Simulation summary

Hf2ZrN (space group Cmmm) by LDA => theoretical E_gap 0.00 eV
TaCuGaAl (space group Pmmm) by HSE12s => theoretical E_gap 0.00 eV
BaAl₂ZrO₆ (space group P3̄m1) by HSE06 => theoretical E_gap 3.69 eV
ordered Mg₀.₅Zn₀.₅O (space group P3m1) by HSE06 => theoretical E_gap 3.52 eV; vs experimental value: Mg0.5Zn0.5O (alloy): band gap 4.5 eV (film)